Mg4I5Br3, sheet, +1.5% biaxial strain in its plane by PBE => ionisation energy 6.63 eV
YInAlGaO6 in R3, #146 by r²SCAN => electron effective mass 0.36 m_e